Calculated properties

Ba2LaNbO6 [C2/m] (-2.4% biaxial strain in the (010) plane, other dimensions held) was studied in r2SCAN meta-GGA, where its energy relative to the unstrained cell equals 19.39 meV/atom and its mean in-plane stress, positive in tension equals -8.482 GPa.